{"compound": "one Sr atom on free-standing monolayer 1T-HfSe2 with two Se vacancies, one in each face and as close as they can be", "method": "RPBE on r²SCAN+rVV10 geometries", "remark": "the same calculation in r2SCAN+rVV10 missed its lab check; the empty opening is metastable", "adsorption energy at the most stable site, relative to the isolated atom (positive = bound) [eV]": 2.45, "ΔE_TS for atom permeation, referenced to the gas-phase atom [eV]": -0.96, "ΔE at the most stable site, relative to an adatom on the defect-free sheet [eV]": 0.23, "energy at the top of the pass-through path measured from the adatom state on the pristine monolayer [eV]": 1.71}
{"compound": "gas-phase protolysis Ir(acac)(cod) + CH3CH(CH3)OH → Ir(CH3CH(CH3)O)(cod) + Hacac", "system": "Hacac: acetylacetone (enol), acac: acetylacetonate, cod: 1,5-cyclooctadiene", "method": "collision-limit rate theory on PBE0-D3(BJ)//ωB97X-D3(BJ)", "remark": "the same calculation in ωB97M-V missed its lab check on rates; no saddle was found, and the real rate may be far lower", "decadic logarithm of an upper limit on the reaction rate constant in cm³ per molecule per second at 100 °C in the high-pressure limit": -27.3, "decadic logarithm of an upper limit on the reaction rate constant in cm³ per molecule per second at 200 °C in the high-pressure limit": -23.4, "decadic logarithm of an upper limit on the reaction rate constant in cm³ per molecule per second at 300 °C in the high-pressure limit": -20.9, "decadic logarithm of an upper limit on the reaction rate constant in cm³ per molecule per second at 400 °C in the high-pressure limit": -19.2}
{"compound": "gallium mononitride", "system": "(Mn_Ga + Cd_Ga) complex, charge 0, spin 3/2, about Cs symmetry, nucleus: Cd with 4 N at 2.16 to 2.26 Å, part of the defect, 3.21 Å from the atom with the most spin", "method": "PBEsol on HSE06 geometries", "remark": "the isotropic part lacks core polarization", "Fermi contact coupling constant of ¹¹¹Cd [MHz]": -19.5, "axial hyperfine parameter b of ¹¹¹Cd (defined by A∥ = a + 2b) [MHz]": -0.51}
{"compound": "(2×1) Si(100) with one hydrogen atom chemisorbed on each atom of the surface dimers", "system": "etch step (*Si)2(*SiH)Si• + IF5(g) → (*Si)2(*SiH)SiF + IF4(g) (the dangling bond taking F from IF5), 1.18 nm² cell", "method": "RPBE//r²SCAN+rVV10", "remark": "r2SCAN+rVV10 missed its lab check on barriers; other bonds change too; semilocal DFT tends to lower or remove radicals' barriers", "reverse activation energy relative to the adsorbed products [eV]": 2.71, "overall barrier height (greatest energy of any state above any preceding one, desorption steps included) [eV]": 0.69}
{"compound": "a-SiO₂ carrying 2.1 trimethylsilyloxy groups and 2.1 OH per square nanometre", "system": "C atom (in C6H10; bonded to 2 H and 2 C; one of 2 alike) of reacted 3-hexyne (turned into C7H13 (with CH3 from the slab, on Si)), coverage 0.69 per nm²", "method": "r²SCAN+rVV10", "remark": "one small patch, and a learned potential made the glass; the surface is metastable, as it has a lower form; other products may be lower", "C–H bond length [Å]": 1.09, "length of the shortest carbon–carbon bond [Å]": 1.52, "upper end of the C–C bond-length range [Å]": 1.53, "height relative to the topmost heavy atom of the surface before adsorption [Å]": 1.1}
{"compound": "the aqueous cleavage of the Si-Si bond of Si(OH)F-Si on an edge of a ten-atom cage cut from silicon and capped with H, as on a (100) face (a cluster model of silicon) by HF with H3O⁺", "system": "3 further explicit waters, etchant at 1 mol/L, its parts already together, an alternative to the lowest path found, associative path", "method": "ωB97M-V/C-PCM//B3LYP-D4", "remark": "this method missed its lab check", "effective activation Gibbs energy at 25 °C (maximum rise above the lowest preceding minimum, reactants included) [kJ mol⁻¹]": 114.1}
{"compound": "baddeleyite-type hafnium(IV) oxide", "system": "(Nᵢ + Ti_Hf) complex, net spin 0 μB at charge +1 and 1 μB at charge 0, in a metastable form at charge +1", "method": "r2SCAN meta-GGA", "remark": "one charge is never the lowest (negative U); the host also self-traps holes; such energies were too low in their lab check", "classical (Franck-Condon) emission energy for radiative hole capture at charge 0 [eV]": 0.07, "vertical optical ionization energy, hole to the valence band, initial charge state +1 [eV]": 2.25}
{"compound": "bare VN(100) slab", "system": "recoil ejection of V from the surface, kick along the outward normal to the V atom, which has 5 V-N bonds to the surface and lies 0.33 Å below the highest atom, 0.67 nm² cell at 0 K", "method": "r²SCAN molecular dynamics", "remark": "not checked against measurements; r2SCAN probably overstates the slab's magnetism; the free atom's calculated spin isn't the real one's", "threshold recoil energy E_th [eV]": 8.06, "ratio of threshold recoil energy to frozen-atom removal energy": 1.00}
{"compound": "amorphous MgSiO3", "system": "reaction Mg-O + H2 → Mg-H + H-O of one molecule with one Mg-O bond, at one 1.99 Å bond picked as typical, with the attacked Mg bonded to 5 O, and the leaving O to 1 Si and 2 Mg at angles of 121° and 145° to the bond", "method": "rev-vdW-DF2 on r²SCAN+rVV10 geometries", "remark": "not checked against measurements; a learned potential made the glass; the search is unsure in glasses with a metal", "E(pre-reaction complex) − E(empty glass) − E(free molecule) [eV]": 0.30}
{"compound": "CH₂OH* → CHOH* + H* on Si-terminated HfSi(210) (b < c < a)", "method": "harmonic transition-state theory on RPBE//rev-vdW-DF2", "log10 k_f(200 °C) in s⁻¹": 3.8, "log10 k_f(300 °C) in s⁻¹": 5.4, "log10 k_f(400 °C) in s⁻¹": 6.6, "log10 of the reverse rate constant in s⁻¹ at 300 °C, per site at unit coverages": 6.2}
{"compound": "amorphous oxide of In and Zn in the atomic ratio 1:5", "system": "O atom (neighbours Zn at 1.89 Å (which has 3 O), Zn at 1.95 Å (4 O), Zn at 2.10 Å (5 O), In at 2.19 Å (5 O)), defect-free, quenched sample 6", "method": "HSE06 ΔSCF on r²SCAN geometries", "remark": "not checked against measurements; a learned potential made the glass", "O 1s core-level shift (CLS) from the mean O binding energy in the pristine film [eV]": 0.11}
{"compound": "β-ZrF₄(1̄11) slab", "system": "reaction ZrH* + F* + SiH4(g) → ZrH2* + SiH3F(g) at a top Zr atom (originally bonded to 6 F), 1.80 nm² cell", "method": "RPBE//r²SCAN+rVV10", "remark": "not checked against measurements", "reaction energy ΔE for taking up the ligand [eV]": 0.70}
{"compound": "ordered ZnSe₀.₂₅S₀.₇₅", "space_group": "P4̄3m", "system": "P_Se, an ordered alloy, in the growth that favours it most, with chemical potentials relative to the elements of -0.4 eV for P and -1.5 eV for Se", "method": "r²SCAN with HSE06 band edges", "remark": "not checked against measurements", "formation energy (charge +3, Fermi level at VBM) [eV]": 1.41, "formation energy (charge +2, Fermi level at VBM) [eV]": 1.12, "formation energy (charge +1, Fermi level at VBM) [eV]": 1.08, "formation energy (charge -1, Fermi level at VBM) [eV]": 2.02, "defect formation energy E^f for a mid-gap Fermi level [eV]": 0.50}
{"compound": "gallium monoarsenide", "system": "(v_As + Te_As) complex, net spin 1 μB at charge +1 and 0 μB at charge 0", "method": "HISS", "remark": "one charge is never the lowest (negative U); from an extrapolated curve; such values missed their lab check", "relaxation energy in charge state +1, from the equilibrium geometry of charge state 0 [eV]": 0.65}
{"compound": "β-gallium sesquioxide", "space_group": "C2/m", "system": "(S_O + Fe_Ga) complex, in its lowest form at each charge", "method": "r2SCAN meta-GGA", "remark": "the supercell may bias an open shell's anisotropy; not checked against measurements", "P_min (q = 0), lowest principal value of the elastic dipole tensor P_ij (P > 0 for expansion) [eV]": 11.7, "middle principal value of the elastic dipole tensor P_ij at q = 0 (positive = expands the crystal) [eV]": 13.9, "highest principal component of the elastic dipole tensor, P_max (charge state 0, positive for expansion of the host) [eV]": 19.4}
{"compound": "beta-trisilicon tetranitride", "system": "Irᵢ, charge +1, spin 1, about S6 symmetry, nucleus: Si with 4 N at 1.71 to 1.76 Å, 2.81 Å from the atom with the most spin, mean of 6 alike", "method": "HSE06 hybrid DFT", "Voronoi atomic spin population ρ [electrons]": -0.003, "net p-electron spin within the atom's projector augmented-wave sphere [electrons]": -0.002}
{"compound": "polar orthorhombic (Pca21) ZrO2 with Mg on 6.25% of the cation sites and compensating vacancies on 3.12% of the O sites", "system": "(111) film at 0% biaxial strain, one quasi-random Zr30Mg2O62 cell", "method": "r²SCAN+rVV10", "average anion off-centring along the polar direction, relative to the fluorite sites [Å]": 0.234}
{"compound": "Al₇BN₈", "space_group": "Cm", "system": "Co_B, an ordered alloy", "method": "r2SCAN meta-GGA", "Co local moment for q = 0 (PAW sphere) [Bohr magnetons]": 2.85, "Co local moment for q = -1 (PAW sphere) [Bohr magnetons]": 2.51, "Co local moment for q = -2 (PAW sphere) [Bohr magnetons]": 1.89}
{"compound": "gas-phase dissociative electron attachment e⁻ + VHEt3 → VHEt2⁻ (rearranged) + C2H5", "method": "ωB97M-V//ωB97X-D3(BJ)", "remark": "not checked against measurements; unsure, as CCSD(T) disagrees", "0 K thermochemical threshold energy [eV]": 0.78}
{"compound": "alpha-aluminum(III) oxide", "space_group": "R3̄c", "system": "(Y_Al + C_O) complex, charge +1, spin 1/2, about C1 symmetry, nucleus: Al with 5 O at 1.84 to 1.99 Å and 1 C at 1.98 Å, 1.98 Å from the atom with the most spin", "method": "r²SCAN on HSE06 geometries", "remark": "a lower, rearranged state exists", "²⁷Al C_Q [MHz]": -10.3, "Voronoi atomic spin population ρ [electrons]": -0.003}
{"compound": "molybdenum", "space_group": "Im3̄m", "system": "C_i–Cl_Mo defect pair, 108-site supercell, 3.83 Å apart, sharing no host neighbours, C beside 6 Mo", "method": "r2SCAN meta-GGA", "relaxation volume change ΔV_rel on pairing [Å3]": 0.1, "maximum host-atom displacement [Å]": 0.39, "q_Bader(C) [e]": -1.50, "d_min(C-Mo) [Å]": 1.94, "q_Bader(Cl) [e]": -0.79, "d_min(Cl-Mo) [Å]": 2.50}
{"compound": "niobium diboride", "space_group": "P6/mmm", "system": "Na diffusion via vacancies, on Nb's site, paired with a vacancy of Nb", "method": "optB86b-vdW on r²SCAN geometries", "remark": "not checked against measurements", "impurity–vacancy binding energy (positive if attractive) [eV]": 0.01}
{"compound": "bare (101) surface of anatase TiO₂", "system": "reaction Sn(NMe2)4 → Sn(NMe2)3* + NMe2* (dissociative adsorption), 1.16 nm² cell", "method": "r²SCAN+rVV10", "zero-point energy correction to the adsorption energy before reaction [eV]": 0.02, "ZPE correction to the reaction energy, separated reactants to product [eV]": 0.02}
{"compound": "reaction Rh(Me-amd)(CO)2* → Rh(Me-amd)(CO)* + CO* on Rh(111) precovered with 10.2 Si per nm²", "system": "1.57 nm² cell, Me-amd: N,N'-dimethylacetamidinate", "method": "harmonic transition-state theory on rev-vdW-DF2", "remark": "this method missed its lab check on clean surfaces' barriers; the barrier may be too high, as the path starts above the reactants' lowest state; may be too fast, as any rise to the separated fragments isn't counted", "log₁₀ of the surface reaction probability per collision from the gas phase at 300 °C": 0.0}
{"compound": "(0001) face of ruthenium with 25% of its hcp hollows filled by oxygen in a 2×2 superstructure", "system": "Hf atom (bonded to 4 N, and to O of the surface) of intact adsorbed Hf(NEtMe)4, coverage 0.57 per nm²", "method": "r²SCAN ΔSCF on r²SCAN+rVV10 geometries", "remark": "its lab check passed, but had no case like this; its calibration, in a metal, may not carry over; less sure for a transition metal in a compound", "Hf 4f7/2 core-level binding energy relative to E_F (calibrated against one experimental peak) [eV]": 15.67}
{"compound": "CH₂CH₂NCH₂(ads) → C₂H₄(ads) + CH₂N(ads) on Ni₂Al₃(101̄1) with Al termination", "method": "harmonic transition-state theory on RPBE//rev-vdW-DF2", "log10 k_f(200 °C) in s⁻¹": 4.6, "log10 k_f(300 °C) in s⁻¹": 6.3, "log10 k_f(400 °C) in s⁻¹": 7.4, "log10 of the reverse rate constant in s⁻¹ at 300 °C, per site at unit coverages": -3.0}
{"compound": "adsorbed zinc cluster of 2 atoms on clean RuAl(110)", "system": "lowest form found, unreacted with the surface", "method": "RPBE", "remark": "the same calculation in r2SCAN+rVV10 missed its lab check", "average adatom–adatom binding energy per atom of the cluster, isolated-adatom reference (positive = attractive) [eV]": 0.09, "reaction energy for cluster(N) → cluster(N−1) + isolated adatom, all adsorbed [eV]": 0.17, "E/atom above the bulk metal [eV]": -0.52, "E_b/n relative to isolated gas-phase atoms (positive = bound) [eV]": 1.26}
{"compound": "N/NiSi(010) (single adatom, clean surface, Pnma setting with b shortest)", "method": "r²SCAN+rVV10", "remark": "this method missed its lab check on barriers; probably depends on the cell's size; the thin slab distorts; the surface is metastable, as it has a lower form", "surface migration energy by the hopping mechanism, easiest direction [eV]": 1.807}
{"compound": "amorphous oxide of Ga and Zn in the atomic ratio 1:1", "system": "Ga atom (bonded to 4 O; 3.42 Å from the defect) at an O vacancy holding one H (charge +1; as H on metal; the missing O was bonded to 1 Ga and 2 Zn; nearest metals Zn at 1.7 Å, Zn at 2.0 Å, Ga at 2.9 Å, Ga at 3.0 Å and Ga at 3.4 Å)", "method": "LAK on r²SCAN geometries", "remark": "such values missed their lab check; a learned potential made the glass", "⁷¹Ga quadrupole coupling constant (C_Q) [MHz]": 9.7}
{"compound": "R3m InGaZnO₄ with H substituted for 1% of the O atoms (4.9×10²⁰ cm⁻³)", "system": "crystal with Ga and Zn in separate layers, periodic array of neutral dopants, site beside 1 Ga and 3 Zn, at the undoped r2SCAN lattice, no spin-orbit coupling", "method": "LAK on r²SCAN geometries", "remark": "the same calculation in HSE06 missed its lab check", "Fermi level position with respect to the valence band edge (E_F − E_v) [eV]": 2.766, "increase in the optical gap ΔE_g,opt [eV]": 0.790, "optical effective mass of electrons m*_opt [m0]": 0.385, "intraband plasma frequency [eV]": 1.33}
{"compound": "aqueous-phase acidic hydrolysis of the silicon–nitrogen bond by H₃O⁺ in silicon nitride modeled as the Si(NH₂)₂(OH)-NHSiH₃ cluster", "system": "6 further explicit waters, etchant at 1 mol/L, associative path", "method": "PBE0-D3(BJ)/SMD//B3LYP-D4", "remark": "this method missed its lab check; the change with temperature is unreliable; probably overstates the barrier, as another protonated group would leave first; ωB97M-V's Si-N barriers are far below those from measured etch rates", "per-bond log10 TST rate (rate in s⁻¹) for 1 M etchant at T = 80 °C": 4.1, "per-bond log10 TST rate (rate in s⁻¹) for 1 M etchant at T = 160 °C": 5.8}
{"compound": "coherent epitaxial Si₀.₅Ge₀.₅ film on Si(001)", "system": "Si atom (bonded to 3 Si at 2.35 to 2.42 Å; 2.1 Å from the defect's centre; 2.0 Å into the Si from the interface) at a Si vacancy (charge -2; 3.4 Å into the Si from the interface) in a stack", "method": "PBEsol ΔSCF on HSE06 geometries", "remark": "atoms' shifts narrowly missed their lab check; one small model of the interface; the frozen core made Si's shifts 12% too large in test molecules", "Si 2p binding energy shift with respect to the same atom without the defect [eV]": -0.77, "initial-state term of ΔE_B(Si 2p) relative to the same atom in the defect-free model [eV]": -0.59, "final-state component of the Si 2p CLS vs. the same atom in the defect-free cell [eV]": -0.18}